boron-assisted abstraction MoF₆* + B* → MoF₅* + BF* on Mo(110) precovered with 23.2 B per nm², 1.12 nm² cell / harmonic transition-state theory on RPBE//rev-vdW-DF2 (remark: a ligand has nearly left the adsorbed molecule; the path's real top is probably higher; only an estimate, as no saddle converged) / log10 of the backward rate constant in s⁻¹ (300 °C, per site at unit coverages) 4.7
H₂* → 2H* step on Ru(0001) precovered with N,N'-dimethylacetamidinate (Me-amd) at 3.1 per nm², 1.59 nm² cell, Me-amd: N,N'-dimethylacetamidinate / harmonic transition-state theory on r2SCAN+rVV10//rev-vdW-DF2 (remark: the same calculation in rev-vdW-DF2 missed its lab check on clean surfaces' barriers; no saddle was found on the path) / log10 of the backward rate constant in s⁻¹ (300 °C, per site at unit coverages) 5.4 / log10 of the reaction probability per collision from the gas (300 °C, if the layer doesn't block it) 0.0